{"formula": "4H-SiC", "case": "under biaxial strain of +1% in the (11-20) plane", "measured": "unstrained SiC (4H, P63mc): hole mass 1 m_e (300 K)", "xc": "DFT (PBEsol)", "harmonic average of the effective mass of holes over crystal directions [m_e]": 0.682, "energy relative to the unstrained structure [meV/atom]": 3.453, "mean in-plane normal stress in the tension-positive convention [GPa]": 5.351}
{"formula": "Sc2Ge2Se5", "case": "sheet", "xc": "DFT-LDA", "remark": "doubtful", "harmonic average of the effective mass of holes over crystal directions [m_e]": 0.376}